[LAK on r2SCAN geometries] amorphous InGaZnO4 of low density (4.75 g/cm³), O atom (bonded to 1 In, 1 Ga and 1 Zn; 3.07 Å from the defect) at an O vacancy holding two H (charge +2; as one H on metal and a hydroxyl; the missing O was bonded to 2 In and 1 Ga; nearest metals Ga at 1.7 Å, In at 2.0 Å, In at 2.3 Å, In at 3.6 Å and Zn at 4.6 Å) (remark: such values missed their lab check; a learned potential made the glass): ¹⁷O C_Q = 4.74 MHz